Calculated properties

With LDA, we obtain for Ge2MnSe4 (R-3m) a density of states within about 0.2 eV of the Fermi level of 0.535 states/eV per atom, a spin polarisation near the Fermi level of -4.27 % and a largest spin moment on one atom of 2.977 μB. With SCAN, we obtain for Sc6Al2CO (Fm-3m) a volume of 17.4 Å³/atom. Calculations on RbAuSe (Cmcm) with WC (remark: doubtful: it includes the strain energy of another functional's geometry) yield an energy of formation of -0.68 eV/atom. With PET-OMat-S (machine-learned potential), we obtain for Lu4SnC2P (P-6m2) a volume of 19.6 Å³/atom.